DFT results

CaLaCo<sub>2</sub>O<sub>6</sub> (Fm-3m, cubic) by MACE-MPA-0 (machine-learned potential) => cell volume per atom 11.3 Å^3/atom
ScGa<sub>2</sub>AlO<sub>6</sub> (R3, rhombohedral) by MACE-MPA-0 (machine-learned potential) => cell volume per atom 10.1 Å^3/atom